First-principles data

- bare Cu(111), reaction [C2H3O2]* + Ru(dmbd)(CO)3 → [C2H3O2]Ru(dmbd)(CO)2* + CO (Ru(dmbd)(CO)3 = tricarbonyl(2,3-dimethylbutadiene)ruthenium) at a full inhibitor layer of acetic acid (bound by AcOH → C2H3O2* + ½ H2; 6.7 per nm²), 1.48 nm² cell: optB88-vdW//r2SCAN+rVV10 (remark: not checked against measurements) reaction energy (from the separated reactants to the adsorbed products) 0.84 eV, reaction energy (from the separated reactants to the separated products) 1.02 eV
- a-SiO$_2$ (4.1 OH/nm²), reaction Ru(C6H6)(chd) → Ru(C6H6)* + chd (Ru(C6H6)(chd) = (benzene)(1,3-cyclohexadiene)ruthenium) at a full inhibitor layer of acetic acid (bound by AcOH + OH* → C2H3O2* + H2O; 3.4 per nm²), less one molecule per cell,, A = 1.45 nm² per cell: optB88-vdW//r2SCAN+rVV10 (remark: not checked against measurements; one patch of a glass that a learned potential made; the slab has a lower form) reaction energy (from the separated reactants to the separated products) 1.31 eV
- the reaction N2* → 2 N* on Al/Sc-terminated Al3Sc(111): rev-vdW-DF2 (remark: not checked against measurements) reaction energy (each species adsorbed separately) -1.49 eV
- CCHCHCHC* → CCHCHCC* + H* on Ru(10$\bar{1}$5): RPBE//rev-vdW-DF2 (remark: not checked against measurements) reaction energy (each species adsorbed separately) 0.19 eV
- amorphous Si$_3$N$_4$ with 4.3 NH$_2$ and 4.3 NH per 100 Å² of surface, reaction [C5HF6O2]* + HfCl4 → Cl* + [C5HF6O2]HfCl3 at a full inhibitor layer of hexafluoroacetylacetone (enol) (bound by Hhfac + NH2* → C5HO2F6* + NH3; 1.7 per nm²), less one molecule per cell,, A = 1.16 nm² per cell: ωB97M-V//r2SCAN+rVV10 (remark: not checked against measurements; its edge-sharing tetrahedra may be unusually reactive; one patch of a glass that a learned potential made; other bonds change too; the slab has a lower form) reaction energy (from the separated reactants to the adsorbed products) -1.42 eV, reaction energy (from the separated reactants to the separated products) 0.05 eV
- elementary step Mo(C6H6)(CO)2* + * → Mo(CO)2* + C6H6* on Mo(110): rev-vdW-DF2 (remark: this method puts whole depositions too far uphill) reaction energy (each species adsorbed separately) -0.13 eV
- reaction N(CH$_3$)$_2$(a) → CH$_3$NCH$_2$(a) + H(a) on PtSi(011), Si termination, b < a < c axis convention: rev-vdW-DF2 (remark: not checked against measurements) reaction energy (each species adsorbed separately) 0.02 eV
- reaction Ti(N(CH3)2)2(C2H5)Cl* + H* → Ti(N(CH3)2)2Cl* + C2H6* on Al-terminated Al3Ti(110): rev-vdW-DF2 (remark: this method puts whole depositions too far uphill) reaction energy (each species adsorbed separately) -0.73 eV
- pristine W(110), reaction Si(nPr)(OMe)3 → Si(nPr)(OMe)2* + OMe* (Si(nPr)(OMe)3 = trimethoxy(propyl)silane), A = 1.13 nm² per cell: RPBE//r2SCAN+rVV10 (remark: not checked against measurements) reaction energy (from the separated reactants to the adsorbed products, with the surface annealed) -0.66 eV
- amorphous InGaZnO4 with 6.9 OH per nm², reaction [C4H9S]* + HfCl4 → Cl* + [C4H9S]HfCl3 at a full inhibitor layer of butanethiol (bound by BuSH + OH* → C4H9S* + H2O; 5.2 per nm²), less one molecule per cell,, 1.16 nm² cell: HSE06-D3(BJ)//r2SCAN+rVV10 (remark: not checked against measurements; in the adsorbed product the ligand only bridges to the surface; one patch of a glass that a learned potential made; the slab has a lower form) reaction energy (from the separated reactants to the adsorbed products) -0.83 eV
- reaction Mo((CH3)3CN)2(CH3NCH2)(N(CH3)2)* → Mo((CH3)3CN)2(N(CH3)2)* + CH3NCH2* on Si-terminated tetragonal MoSi2(112): rev-vdW-DF2 (remark: this method puts whole depositions too far uphill) reaction energy (each species adsorbed separately) -1.23 eV
- reaction Ni(iPr-amd)* → Ni(CH3CH(CH2)NC(CH3)NCH(CH3)CH3)* + H* on Al/Ni-terminated NiAl(110), iPr-amd: N,N'-diisopropylacetamidinate: optB88-vdW//rev-vdW-DF2 (remark: this method puts whole depositions too far uphill) reaction energy (each species adsorbed separately) 0.59 eV